Simulation summary

titanium trisulfide (TiS3) (space group No. 11) / r2SCAN+rVV10 / density: 3.22 g/cm³ / energy above competing phases: -25 meV/atom / cohesive energy: 4.70 eV/atom; vs lab value: density 3.25 g/cm³ (x-ray)
Ti5Ru6Sb3 (space group No. 160) / r2SCAN, from the Fermi surface / mean plasma frequency: 1.06 eV
BaLaCd2Ge2 (space group No. 164) / r²SCAN / formation energy: -0.61 eV per atom
In2SCl3 (space group No. 166) / r2SCAN+rVV10 / electron effective mass: 0.44 electron masses
Zr2NbCN2 (space group No. 139) / r²SCAN / volume: 11.8 Å³ per atom
Ba2AsH (space group No. 164) / r²SCAN / formation energy: -0.95 eV per atom
cinnabar-type mercury selenide / an optimally tuned hybrid with spin-orbit coupling / theoretical band gap: 1.49 eV; vs lab value: HgSe (F-43m): band gap 0.0 eV (zero-gap material)
RbNaO (space group No. 129) / an independent-particle absorption spectrum (r2SCAN+rVV10, shifted to HSE06's gap) / birefringence at 589 nm: 0.025 / refractive index at 589 nm: 1.78 / theoretical height of the onset of absorption above the band gap: 0.14 eV
lithium zinc antimonide (LiZnSb) (space group No. 216), gap: HSE06, wavelength: 2000, thickness: 500 / r2SCAN with spin-orbit coupling, by independent particles and with the shift to HSE06's gap, where absorption reaches 1 per μm (remark: by direct transitions alone, 0.66 eV above the indirect gap) / photon energy at which absorption reaches 1 per μm with spin-orbit coupling: 1.62 eV
LiScSe2 (space group No. 59) / r²SCAN / volume: 20.8 Å³ per atom
Ag2CdGeSe4 (space group No. 82) / r2SCAN+rVV10, averaged at 300 K / mean hole mass: 0.85 mₑ
TlMgSiTe3 (space group No. 162) / r2SCAN+rVV10 / formation energy: -0.50 eV per atom
CrSI (space group F-43m) / r2SCAN+rVV10 / magnetic moment: 1.00 μB per atom
SrCdC4 (space group No. 69) / r2SCAN, from the optical spectrum / plasma energy of the free electrons: 3.96 eV
MgCuP (space group No. 62) / r2SCAN+rVV10 / density: 4.52 g/cm³ / energy above competing phases: -21 meV/atom / cohesive energy: 3.68 eV/atom
BiPO4 (space group C2) / HSE06 / theoretical least direct gap: 5.07 eV
rubidium hexafluorozirconate (Rb2ZrF6) (space group No. 164) / r2SCAN, of the electrons alone / birefringence: 0.020 / refractive index: 1.482
Au5Cd (space group No. 189) / PBEsol / phonon-limited resistivity at 300 K along the best direction: 4.02 μΩ cm / ratio of the highest to the lowest resistivity by direction: 1.19 / phonon-limited resistivity at 77 K by Ziman's formula: 0.99 μΩ cm / rise of the phonon-limited resistivity with temperature at 300 K: 0.34 % per K / Drude lifetime of the electrons at 300 K: 16.6 fs / plasma energy in PBEsol: 8.08 eV
YScSe2 (space group No. 166) / r²SCAN / magnetic moment: 0.00 μB per atom
ScAuSi (space group P63mc), element: Au / PBEsol, harmonic / root-mean-square displacement of Au along one axis at 298 K by PBEsol: 0.082 Å
Sn4As3I (space group Pm-3m) / r2SCAN+rVV10 / density: 6.46 g/cm³ / energy above competing phases: 230 meV/atom / cohesive energy: 3.00 eV/atom / states at Fermi level: 0.48 per eV per atom
In5Sn3 (space group No. 63) / r²SCAN / density: 6.42 g/cm³ / cohesive energy: 2.66 eV/atom / states at Fermi level: 0.37 per eV per atom
TlZrTe3 (space group No. 59) / r2SCAN+rVV10 / volume: 29.9 Å³ per atom
PbYCuS3 (space group No. 63) / r2SCAN+rVV10 / theoretical least direct gap: 1.91 eV